Calculated properties

compound & symmetry & functional & bulk modulus [GPa] \\
\hline
V$_2$Cu$_3$ & #139 & PBEsol & 182 \\